Computed values

According to HSE, a Va_O-Va_Zr pair in HfZrO₄ (space group Pc, No. 7) (polar orthorhombic phase, Hf and Zr in alternate (001) planes, charge -1, spin 1/2, on the O site with 1 Hf and 2 Zr at a mean 2.11 Å, about C1 symmetry, nucleus: Hf with 7 O at 2.04 to 2.26 Å, 2.09 Å from the atom with the most spin) (remark: this charge is never the stable one; the isotropic part lacks core polarization) has a ¹⁷⁷Hf A-tensor eigenvalue of smallest magnitude of -21.6 MHz, a ¹⁷⁷Hf A-tensor eigenvalue of intermediate magnitude of -22.9 MHz and a largest-magnitude principal value of the ¹⁷⁷Hf hyperfine tensor of -23.6 MHz.

According to HSE, a Va_O-Va_O pair in m-HfO₂ (charge +1, spin 1/2, on the O site with 4 Hf at a mean 2.20 Å and the O site with 3 Hf at a mean 2.08 Å, about C1 symmetry, nucleus: Hf with 6 O at 2.03 to 2.23 Å, 5.19 Å from the atom with the most spin) (remark: hardly checked against measurements for such a metal; the orbital term is left out, and may be large; the isotropic part lacks core polarization) has a ¹⁷⁷Hf A-tensor eigenvalue of smallest magnitude of 10.3 MHz, a ¹⁷⁷Hf A-tensor eigenvalue of intermediate magnitude of 10.7 MHz and a largest-magnitude principal value of the ¹⁷⁷Hf hyperfine tensor of 15.8 MHz.

According to HSE, a Va_Hf-Va_O pair in hafnon (HfSiO₄) (charge -3, spin 1/2, about Cs symmetry, nucleus: Hf with 7 O at 1.97 to 2.28 Å, 3.11 Å from the atom with the most spin) (remark: the isotropic part lacks core polarization) has a ¹⁷⁷Hf A-tensor eigenvalue of smallest magnitude of 1.21 MHz, a ¹⁷⁷Hf A-tensor eigenvalue of intermediate magnitude of 1.41 MHz and a largest-magnitude principal value of the ¹⁷⁷Hf hyperfine tensor of 8.54 MHz.